DFT results

[PBEsol ΔSCF on r²SCAN geometries] MIM structure with a monoclinic HfO2(010) dielectric and TiN(001) electrodes, Ti atom (bonded to 1 O at 2.07 Å and 5 N at 2.08 to 2.14 Å; bonded to the added O; in the electrode's outer plane) at interstitial O (2.1 Å into the monoclinic HfO2(010) from the electrode's outer plane) in a stack (remark: atoms' shifts narrowly missed their lab check; one small model of the interface; the stack has a lower, rebuilt form; includes a wider rearrangement of the stack; atoms move off their sites): core-level Ti 2p binding-energy shift (relative to the same atom without the defect) = 0.19 eV, initial-state part of the Ti 2p shift (relative to the same atom without the defect) = 0.20 eV, final-state (screening) part of the Ti 2p shift (relative to the same atom without the defect) = -0.01 eV
[r²SCAN ΔSCF] anatase TiO2 (I41/amd), Mg on Ti's site, charge 0, atom: Ti with 6 O at 1.78 to 2.03 Å, 3.2 Å from the defect (remark: such values missed their lab check, which had only other elements; metastable, as the same atoms form a lower defect): core-level Ti 2p binding-energy shift (relative to the perfect crystal) = -0.27 eV, initial-state part of the Ti 2p shift (relative to the perfect crystal) = -0.46 eV, final-state (screening) part of the Ti 2p shift (relative to the perfect crystal) = 0.19 eV